First-principles data

Crystal	Symmetry	Case	Theory	Calculated energy band gap [eV]
Ir2Ni	No. 164	-	HSE06	0.00
ordered Cd0.5Mg0.5S0.5Te0.5	No. 25	-0.75% (100) biaxial strain	HSE06	1.87